Computed values

crystal  space group  system  theory  remark  result
aluminium nitride  -  complex formed by nitrogen-site sulfur and aluminum-site zinc, lowest-energy configuration for each charge state  HSE06  not checked against measurements  change in formation energy at a hydrostatic volume change of -1.5% (charge +1, Fermi level at the valence band top) 305 meV; change in formation energy at a hydrostatic volume change of +1.5% (charge +1, Fermi level at the valence band top) -300 meV; change in formation energy at -2% biaxial strain in the (001) plane (charge +1, Fermi level at the valence band top) 541 meV; change in formation energy at +2% biaxial strain in the (001) plane (charge +1, Fermi level at the valence band top) -514 meV; change in formation energy at -1% strain under uniaxial stress along [100] in the most favourable orientation (charge +1, Fermi level at the valence band top) 83 meV; change in formation energy at +1% strain under uniaxial stress along [100] in the most favourable orientation (charge +1, Fermi level at the valence band top) -103 meV
sinoite (disilicon dinitride oxide)  -  complex formed by silicon-site boron and an oxygen vacancy defect, lowest-energy configuration for each charge state  HSE06  not checked against measurements  change in formation energy at a hydrostatic volume change of -1.5% (charge -1, Fermi level at the valence band top) -44 meV; change in formation energy at a hydrostatic volume change of +1.5% (charge -1, Fermi level at the valence band top) 48 meV; change in formation energy at +2% biaxial strain in the (001) plane (charge -1, Fermi level at the valence band top) -33 meV; change in formation energy at -1% strain under uniaxial stress along [100] (charge -1, Fermi level at the valence band top) 33 meV; change in formation energy at +1% strain under uniaxial stress along [100] (charge -1, Fermi level at the valence band top) -58 meV
4H-SiC  P63mc  P on Si's site next to S on C's site, in its lowest form at each charge  HSE06  the pair may not be bound; not checked against measurements  change in formation energy at a hydrostatic volume change of -1.5% (charge +3, Fermi level at the valence band top) 168 meV; change in formation energy at a hydrostatic volume change of +1.5% (charge +3, Fermi level at the valence band top) -165 meV; change in formation energy at -2% biaxial strain in the (001) plane (charge +3, Fermi level at the valence band top) 672 meV; change in formation energy at +2% biaxial strain in the (001) plane (charge +3, Fermi level at the valence band top) -142 meV; change in formation energy at -1% strain under uniaxial stress along [100] in the most favourable orientation (charge +3, Fermi level at the valence band top) 277 meV; change in formation energy at +1% strain under uniaxial stress along [100] in the most favourable orientation (charge +3, Fermi level at the valence band top) 19 meV
bcc elemental iron  -  substitutional nickel impurity  RPBE  this method missed its lab check  change in formation energy at a hydrostatic volume change of -1.5% 58 meV; change in formation energy at a hydrostatic volume change of +1.5% -60 meV; change in formation energy at -2% biaxial strain in the (110) plane 89 meV; change in formation energy at +2% biaxial strain in the (110) plane -87 meV; change in formation energy at -1% strain under uniaxial stress along [100] 11 meV; change in formation energy at +1% strain under uniaxial stress along [100] -12 meV
monoclinic HfO2  P21/c  F on O's site next to Lu on Hf's site, in its lowest form at each charge  HSE06  not checked against measurements  change in formation energy at a hydrostatic volume change of -1.5% (charge 0) 94 meV; change in formation energy at a hydrostatic volume change of +1.5% (charge 0) -96 meV; change in formation energy at -2% biaxial strain in the (001) plane (charge 0) 158 meV; change in formation energy at +2% biaxial strain in the (001) plane (charge 0) -166 meV; change in formation energy at -1% strain under uniaxial stress along [100] (charge 0) 34 meV; change in formation energy at +1% strain under uniaxial stress along [100] (charge 0) -38 meV
rutile germanium(IV) oxide  #136  complex formed by germanium-site aluminum and germanium-site arsenic, lowest-energy configuration for each charge state  HSE06  not checked against measurements  change in formation energy at a hydrostatic volume change of -1.5% (charge 0) -41 meV; change in formation energy at a hydrostatic volume change of +1.5% (charge 0) 36 meV; change in formation energy at -2% biaxial strain in the (001) plane (charge 0) -53 meV; change in formation energy at +2% biaxial strain in the (001) plane (charge 0) 22 meV; change in formation energy at -1% strain under uniaxial stress along [100] (charge 0) -5 meV; change in formation energy at +1% strain under uniaxial stress along [100] (charge 0) 5 meV
sphalerite (zinc monosulfide)  -  zinc-site titanium, lowest-energy configuration for each charge state  HSE06  not checked against measurements  change in formation energy at a hydrostatic volume change of -1.5% (charge +2, Fermi level at the valence band top) 95 meV; change in formation energy at a hydrostatic volume change of +1.5% (charge +2, Fermi level at the valence band top) -94 meV; change in formation energy at -2% biaxial strain in the (001) plane in the most favourable orientation (charge +2, Fermi level at the valence band top) 207 meV; change in formation energy at +2% biaxial strain in the (001) plane in the most favourable orientation (charge +2, Fermi level at the valence band top) 76 meV; change in formation energy at -1% strain under uniaxial stress along [110] in the most favourable orientation (charge +2, Fermi level at the valence band top) 108 meV; change in formation energy at +1% strain under uniaxial stress along [110] in the most favourable orientation (charge +2, Fermi level at the valence band top) 23 meV
diamond-cubic Ge  Fd-3m  Al on Ge's site next to a vacancy of Ge, in its lowest form at each charge  HSE06  -  change in formation energy at a hydrostatic volume change of -1.5% (charge -2, Fermi level at the valence band top) -194 meV; change in formation energy at a hydrostatic volume change of +1.5% (charge -2, Fermi level at the valence band top) 175 meV; change in formation energy at -2% biaxial strain in the (001) plane in the most favourable orientation (charge -2, Fermi level at the valence band top) -658 meV; change in formation energy at +2% biaxial strain in the (001) plane in the most favourable orientation (charge -2, Fermi level at the valence band top) -137 meV; change in formation energy at -1% strain under uniaxial stress along [110] in the most favourable orientation (charge -2, Fermi level at the valence band top) -297 meV; change in formation energy at +1% strain under uniaxial stress along [110] in the most favourable orientation (charge -2, Fermi level at the valence band top) -108 meV
zinc-blende GaAs  F-43m  Cu on Ga's site next to S on As's site, in its lowest form at each charge  HSE06  -  change in formation energy at a hydrostatic volume change of -1.5% (charge -1, Fermi level at the valence band top) -68 meV; change in formation energy at a hydrostatic volume change of +1.5% (charge -1, Fermi level at the valence band top) 62 meV; change in formation energy at -2% biaxial strain in the (001) plane in the most favourable orientation (charge -1, Fermi level at the valence band top) -199 meV; change in formation energy at +2% biaxial strain in the (001) plane in the most favourable orientation (charge -1, Fermi level at the valence band top) -55 meV; change in formation energy at -1% strain under uniaxial stress along [110] in the most favourable orientation (charge -1, Fermi level at the valence band top) -86 meV; change in formation energy at +1% strain under uniaxial stress along [110] in the most favourable orientation (charge -1, Fermi level at the valence band top) -12 meV
cubic Sc2O3  Ia-3  F on O's site next to a vacancy of Sc, in its lowest form at each charge  HSE06  not checked against measurements  change in formation energy at a hydrostatic volume change of -1.5% (charge -2, Fermi level at the valence band top) 127 meV; change in formation energy at a hydrostatic volume change of +1.5% (charge -2, Fermi level at the valence band top) -140 meV; change in formation energy at -2% biaxial strain in the (001) plane in the most favourable orientation (charge -2, Fermi level at the valence band top) -34 meV; change in formation energy at +2% biaxial strain in the (001) plane in the most favourable orientation (charge -2, Fermi level at the valence band top) -480 meV; change in formation energy at -1% strain under uniaxial stress along [110] in the most favourable orientation (charge -2, Fermi level at the valence band top) -40 meV; change in formation energy at +1% strain under uniaxial stress along [110] in the most favourable orientation (charge -2, Fermi level at the valence band top) -109 meV
β-gallium sesquioxide  -  complex formed by gallium-site calcium and an oxygen vacancy defect, lowest-energy configuration for each charge state  HSE06  the supercell may bias an open shell's anisotropy; not checked against measurements  change in formation energy at a hydrostatic volume change of -1.5% (charge +2, Fermi level at the valence band top) 86 meV; change in formation energy at a hydrostatic volume change of +1.5% (charge +2, Fermi level at the valence band top) -99 meV; change in formation energy at -2% biaxial strain in the (001) plane (charge +2, Fermi level at the valence band top) 108 meV; change in formation energy at +2% biaxial strain in the (001) plane (charge +2, Fermi level at the valence band top) -41 meV; change in formation energy at -1% strain under uniaxial stress along [100] (charge +2, Fermi level at the valence band top) -40 meV; change in formation energy at +1% strain under uniaxial stress along [100] (charge +2, Fermi level at the valence band top) 36 meV
α-aluminum(III) oxide  #167  complex formed by oxygen-site chlorine and aluminum-site zirconium, lowest-energy configuration for each charge state  HSE06  the spin is unsure; the supercell may bias an open shell's anisotropy; not checked against measurements  change in formation energy at a hydrostatic volume change of -1.5% (charge 0) 594 meV; change in formation energy at a hydrostatic volume change of +1.5% (charge 0) -580 meV; change in formation energy at -2% biaxial strain in the (001) plane (charge 0) 1324 meV; change in formation energy at +2% biaxial strain in the (001) plane (charge 0) -1302 meV; change in formation energy at -1% strain under uniaxial stress along [100] in the most favourable orientation (charge 0) 207 meV; change in formation energy at +1% strain under uniaxial stress along [100] in the most favourable orientation (charge 0) -250 meV
carbon  #227  beryllium-vacancy complex, lowest-energy configuration for each charge state  HSE06  -  change in formation energy at a hydrostatic volume change of -1.5% (charge -1, Fermi level at the valence band top) 26 meV; change in formation energy at a hydrostatic volume change of +1.5% (charge -1, Fermi level at the valence band top) -44 meV; change in formation energy at -2% biaxial strain in the (001) plane in the most favourable orientation (charge -1, Fermi level at the valence band top) -230 meV; change in formation energy at +2% biaxial strain in the (001) plane in the most favourable orientation (charge -1, Fermi level at the valence band top) -488 meV; change in formation energy at -1% strain under uniaxial stress along [110] in the most favourable orientation (charge -1, Fermi level at the valence band top) -154 meV; change in formation energy at +1% strain under uniaxial stress along [110] in the most favourable orientation (charge -1, Fermi level at the valence band top) -224 meV
gallium mononitride  -  complex formed by gallium-site manganese and gallium-site zinc, lowest-energy configuration for each charge state  HSE06  not checked against measurements  change in formation energy at a hydrostatic volume change of -1.5% (charge 0) 19 meV; change in formation energy at a hydrostatic volume change of +1.5% (charge 0) -22 meV; change in formation energy at -2% biaxial strain in the (001) plane (charge 0) 98 meV; change in formation energy at +2% biaxial strain in the (001) plane (charge 0) -139 meV; change in formation energy at -1% strain under uniaxial stress along [100] in the most favourable orientation (charge 0) -12 meV; change in formation energy at +1% strain under uniaxial stress along [100] in the most favourable orientation (charge 0) -59 meV
elemental silicon  -  complex formed by a substitutional sulfur impurity and oxygen at an interstitial site, lowest-energy configuration for each charge state  HSE06  -  change in formation energy at a hydrostatic volume change of -1.5% (charge +1, Fermi level at the valence band top) 120 meV; change in formation energy at a hydrostatic volume change of +1.5% (charge +1, Fermi level at the valence band top) -122 meV; change in formation energy at +2% biaxial strain in the (001) plane in the most favourable orientation (charge +1, Fermi level at the valence band top) -88 meV; change in formation energy at -1% strain under uniaxial stress along [110] in the most favourable orientation (charge +1, Fermi level at the valence band top) 33 meV; change in formation energy at +1% strain under uniaxial stress along [110] in the most favourable orientation (charge +1, Fermi level at the valence band top) -112 meV
wurtzite ZnO  P63mc  Ag on Zn's site next to N on O's site, in its lowest form at each charge  HSE06  not checked against measurements  change in formation energy at a hydrostatic volume change of -1.5% (charge +2, Fermi level at the valence band top) 334 meV; change in formation energy at a hydrostatic volume change of +1.5% (charge +2, Fermi level at the valence band top) -342 meV; change in formation energy at -2% biaxial strain in the (001) plane (charge +2, Fermi level at the valence band top) 558 meV; change in formation energy at +2% biaxial strain in the (001) plane (charge +2, Fermi level at the valence band top) -686 meV; change in formation energy at -1% strain under uniaxial stress along [100] in the most favourable orientation (charge +2, Fermi level at the valence band top) 107 meV; change in formation energy at +1% strain under uniaxial stress along [100] in the most favourable orientation (charge +2, Fermi level at the valence band top) -66 meV
α-quartz SiO2  P3221  B on Si's site next to Mg on Si's site, in its lowest form at each charge  HSE06  the supercell may bias an open shell's anisotropy; not checked against measurements  change in formation energy at a hydrostatic volume change of -1.5% (charge 0) -3 meV; change in formation energy at a hydrostatic volume change of +1.5% (charge 0) 6 meV; change in formation energy at -2% biaxial strain in the (001) plane (charge 0) -3 meV; change in formation energy at +2% biaxial strain in the (001) plane (charge 0) 8 meV; change in formation energy at -1% strain under uniaxial stress along [100] in the most favourable orientation (charge 0) -57 meV; change in formation energy at +1% strain under uniaxial stress along [100] in the most favourable orientation (charge 0) -46 meV
rutile tin(IV) oxide  #136  tin-site platinum, lowest-energy configuration for each charge state  HSE06  the supercell may bias an open shell's anisotropy; not checked against measurements  change in formation energy at a hydrostatic volume change of -1.5% (charge +1, Fermi level at the valence band top) -96 meV; change in formation energy at a hydrostatic volume change of +1.5% (charge +1, Fermi level at the valence band top) 91 meV; change in formation energy at -2% biaxial strain in the (001) plane (charge +1, Fermi level at the valence band top) -236 meV; change in formation energy at +2% biaxial strain in the (001) plane (charge +1, Fermi level at the valence band top) 200 meV; change in formation energy at -1% strain under uniaxial stress along [100] (charge +1, Fermi level at the valence band top) -26 meV; change in formation energy at +1% strain under uniaxial stress along [100] (charge +1, Fermi level at the valence band top) 20 meV
hafnon (hafnium(IV) silicate)  -  complex formed by hafnium-site titanium and a hafnium vacancy defect, lowest-energy configuration for each charge state  HSE06  not checked against measurements  change in formation energy at a hydrostatic volume change of -1.5% (charge -2, Fermi level at the valence band top) -13 meV; change in formation energy at a hydrostatic volume change of +1.5% (charge -2, Fermi level at the valence band top) -71 meV; change in formation energy at -2% biaxial strain in the (001) plane (charge -2, Fermi level at the valence band top) -286 meV; change in formation energy at +2% biaxial strain in the (001) plane (charge -2, Fermi level at the valence band top) -284 meV; change in formation energy at -1% strain under uniaxial stress along [100] in the most favourable orientation (charge -2, Fermi level at the valence band top) -102 meV; change in formation energy at +1% strain under uniaxial stress along [100] in the most favourable orientation (charge -2, Fermi level at the valence band top) -91 meV
cubic yttrium sesquioxide  -  complex formed by oxygen-site nitrogen and yttrium-site silicon, lowest-energy configuration for each charge state  HSE06  not checked against measurements  change in formation energy at a hydrostatic volume change of -1.5% (charge 0) -180 meV; change in formation energy at a hydrostatic volume change of +1.5% (charge 0) 166 meV; change in formation energy at -2% biaxial strain in the (001) plane in the most favourable orientation (charge 0) -319 meV; change in formation energy at +2% biaxial strain in the (001) plane in the most favourable orientation (charge 0) 117 meV; change in formation energy at -1% strain under uniaxial stress along [110] in the most favourable orientation (charge 0) -66 meV; change in formation energy at +1% strain under uniaxial stress along [110] in the most favourable orientation (charge 0) 7 meV
zinc-blende GaP  F-43m  Mg on Ga's site next to S on P's site, in its lowest form at each charge  HSE06  not checked against measurements  change in formation energy at a hydrostatic volume change of -1.5% (charge 0) 56 meV; change in formation energy at a hydrostatic volume change of +1.5% (charge 0) -56 meV; change in formation energy at -2% biaxial strain in the (001) plane in the most favourable orientation (charge 0) 71 meV; change in formation energy at +2% biaxial strain in the (001) plane in the most favourable orientation (charge 0) -97 meV; change in formation energy at -1% strain under uniaxial stress along [110] in the most favourable orientation (charge 0) 17 meV; change in formation energy at +1% strain under uniaxial stress along [110] in the most favourable orientation (charge 0) -25 meV
A-type lanthanum sesquioxide  -  complex formed by lanthanum-site germanium and lanthanum-site yttrium, lowest-energy configuration for each charge state  HSE06  not checked against measurements  change in formation energy at a hydrostatic volume change of -1.5% (charge +1, Fermi level at the valence band top) -55 meV; change in formation energy at a hydrostatic volume change of +1.5% (charge +1, Fermi level at the valence band top) 32 meV; change in formation energy at -2% biaxial strain in the (001) plane (charge +1, Fermi level at the valence band top) -663 meV; change in formation energy at +2% biaxial strain in the (001) plane (charge +1, Fermi level at the valence band top) 564 meV; change in formation energy at -1% strain under uniaxial stress along [100] (charge +1, Fermi level at the valence band top) -23 meV; change in formation energy at +1% strain under uniaxial stress along [100] (charge +1, Fermi level at the valence band top) 57 meV
monoclinic zirconium(IV) oxide  -  complex formed by zirconium-site gallium and fluorine at an interstitial site, lowest-energy configuration for each charge state  HSE06  not checked against measurements  change in formation energy at a hydrostatic volume change of -1.5% (charge 0) 69 meV; change in formation energy at a hydrostatic volume change of +1.5% (charge 0) -43 meV; change in formation energy at -2% biaxial strain in the (001) plane (charge 0) -295 meV; change in formation energy at +2% biaxial strain in the (001) plane (charge 0) 233 meV; change in formation energy at -1% strain under uniaxial stress along [100] (charge 0) 12 meV; change in formation energy at +1% strain under uniaxial stress along [100] (charge 0) 0 meV
rhombohedral lanthanum aluminium oxide  #167  aluminum-site antimony, lowest-energy configuration for each charge state  HSE06  rough, as the host's stress is far from linear; not checked against measurements  change in formation energy at a hydrostatic volume change of -1.5% (charge 0) 445 meV; change in formation energy at a hydrostatic volume change of +1.5% (charge 0) -434 meV; change in formation energy at +2% biaxial strain in the (001) plane (charge 0) -1250 meV
bixbyite diindium trioxide  #206  complex formed by oxygen-site carbon and indium-site tungsten, lowest-energy configuration for each charge state  HSE06  not checked against measurements  change in formation energy at a hydrostatic volume change of -1.5% (charge +3, Fermi level at the valence band top) 68 meV; change in formation energy at a hydrostatic volume change of +1.5% (charge +3, Fermi level at the valence band top) -71 meV; change in formation energy at -2% biaxial strain in the (001) plane in the most favourable orientation (charge +3, Fermi level at the valence band top) 89 meV; change in formation energy at +2% biaxial strain in the (001) plane in the most favourable orientation (charge +3, Fermi level at the valence band top) -117 meV; change in formation energy at -1% strain under uniaxial stress along [110] in the most favourable orientation (charge +3, Fermi level at the valence band top) -15 meV; change in formation energy at +1% strain under uniaxial stress along [110] in the most favourable orientation (charge +3, Fermi level at the valence band top) -49 meV
zircon (ZrSiO4)  -  complex formed by silicon-site aluminum and an oxygen vacancy defect, lowest-energy configuration for each charge state  HSE06  the supercell may bias an open shell's anisotropy; not checked against measurements  change in formation energy at a hydrostatic volume change of -1.5% (charge +2, Fermi level at the valence band top) 112 meV; change in formation energy at a hydrostatic volume change of +1.5% (charge +2, Fermi level at the valence band top) -125 meV; change in formation energy at -2% biaxial strain in the (001) plane (charge +2, Fermi level at the valence band top) 142 meV; change in formation energy at -1% strain under uniaxial stress along [100] in the most favourable orientation (charge +2, Fermi level at the valence band top) 17 meV; change in formation energy at +1% strain under uniaxial stress along [100] in the most favourable orientation (charge +2, Fermi level at the valence band top) -71 meV
aluminium arsenide  -  complex formed by aluminum-site beryllium and aluminum-site beryllium, lowest-energy configuration for each charge state  HSE06  not checked against measurements  change in formation energy at a hydrostatic volume change of -1.5% (charge -1, Fermi level at the valence band top) -153 meV; change in formation energy at a hydrostatic volume change of +1.5% (charge -1, Fermi level at the valence band top) 135 meV; change in formation energy at -2% biaxial strain in the (001) plane in the most favourable orientation (charge -1, Fermi level at the valence band top) -367 meV; change in formation energy at -1% strain under uniaxial stress along [110] in the most favourable orientation (charge -1, Fermi level at the valence band top) -154 meV; change in formation energy at +1% strain under uniaxial stress along [110] in the most favourable orientation (charge -1, Fermi level at the valence band top) 3 meV
zinc telluride  -  zinc divacancy, lowest-energy configuration for each charge state  HSE06  the pair may not be bound; not checked against measurements  change in formation energy at a hydrostatic volume change of -1.5% (charge -3, Fermi level at the valence band top) -142 meV; change in formation energy at a hydrostatic volume change of +1.5% (charge -3, Fermi level at the valence band top) 113 meV; change in formation energy at -2% biaxial strain in the (001) plane in the most favourable orientation (charge -3, Fermi level at the valence band top) -426 meV; change in formation energy at +2% biaxial strain in the (001) plane in the most favourable orientation (charge -3, Fermi level at the valence band top) -199 meV; change in formation energy at -1% strain under uniaxial stress along [110] in the most favourable orientation (charge -3, Fermi level at the valence band top) -220 meV; change in formation energy at +1% strain under uniaxial stress along [110] in the most favourable orientation (charge -3, Fermi level at the valence band top) -52 meV
ordered Hf0.5Zr0.5O2  #7  complex formed by hafnium-site gallium and hafnium-site tungsten, alloy with ordered site occupancies, energetically preferred defect structure taken separately for each charge  HSE06  the supercell may bias an open shell's anisotropy; not checked against measurements  change in formation energy at a hydrostatic volume change of -1.5% (charge 0) -114 meV; change in formation energy at a hydrostatic volume change of +1.5% (charge 0) 94 meV; change in formation energy at -2% biaxial strain in the (001) plane (charge 0) -232 meV; change in formation energy at -1% strain under uniaxial stress along [100] (charge 0) -3 meV; change in formation energy at +1% strain under uniaxial stress along [100] (charge 0) -15 meV